First-principles data

Sn7Fe7F34 (C2/m), lattice parameters set to Fe7Pb7F34 values; PBEsol0 (remark: doubtful: the cell isn't fully relaxed); largest on-site spin moment: 4.202 μB
ordered Mg2Zn0.5Hg0.5As2 (P3m1), -3% uniaxial deformation along [0001]; HSE06 hybrid DFT; cell length a: 4.241 angstrom; c-axis lattice parameter: 13.17 angstrom; crystallographic density D_x: 5.366 g/cm3; mean nearest-neighbour distance: 2.670 angstrom; shortest Mg–neighbor distance in the first coordination shell: 2.585 angstrom; longest Mg bond length in the first coordination shell: 3.000 angstrom
Gd2Zn2Cu (C2/m); DFT (PBEsol); electronic density of states near the Fermi level (within about 0.2 eV): 0.934 states/eV per atom; spin polarisation of the electronic states near the Fermi level: -6.24 %; polycrystalline shear modulus in the Voigt-Reuss-Hill approximation: 20.40 GPa; Young's modulus (Voigt–Reuss–Hill average): 55.70 GPa; largest on-site spin moment: 7.088 μB; Poisson's ratio (Voigt–Reuss–Hill average): 0.365
NbCu3Se3Te (R3m); DFT (PBEsol); mean atomic volume: 22.7 Å3/atom
Pb3GeSe4 (R-3m); GFN1-xTB (tight binding) (remark: without LO-TO splitting); highest-frequency Γ mode without LO–TO splitting: 191 1/cm
RbPbBr3 (R-3c); HSE06 hybrid DFT (remark: doubtful: the result may have an error that comes from the set-up or the analysis); electron effective mass m*: 0.33 mₑ
V3MoS6Se2 (C2/m); PET-MAD-S 1.6 (machine-learned potential) (remark: without LO-TO splitting); highest-frequency Γ mode without LO–TO splitting: 389 1/cm
As4Se2S3 (C2/c); DFT-LDA; strong-absorption onset (α = 10 μm⁻¹): 1.440 eV; power reflection coefficient at 589 nm: 38.78 %; refractive index at a wavelength of 589 nm: 3.763; refractive index at a wavelength of 193 nm: 1.785; Im(ñ) at 193 nm: 1.760
Hg3PbS2Se2 (Pmm2), ordered Amm2 structure; HSE06 hybrid DFT; mean atomic volume: 30.1 Å3/atom
CsBH2F2 (P1); DFT (PBEsol); static dielectric constant κ: 5.5
Sn4CuPdNi2 (P-3m1); DFT (PBEsol); bulk elastic modulus: 118 GPa
CuMnLaP2 (F222); r2SCAN meta-GGA; net magnetization: 0.63 μB/atom
ZrTa3C2 (C2/m); SCAN; electronic density of states near the Fermi level (within about 0.4 eV): 0.476 states/eV per atom
Sr2ZrPt3Sb4 (P-4m2), +1.2% biaxial strain in the (001) plane; r2SCAN meta-GGA; strain along the (001) plane normal: -1.401 %
CH4N2O (P21212), at 1 GPa; rVV10 (remark: doubtful); theoretical band gap E_g: 5.28 eV
NaBaTiBiO6 (F-43m), -0.5% biaxial strain in the (001) plane; SevenNet-0+D3(BJ) (machine-learned potential); E_strained − E_unstrained: 0.641 meV per atom; average in-plane normal stress (+ tensile, − compressive): -1.533 GPa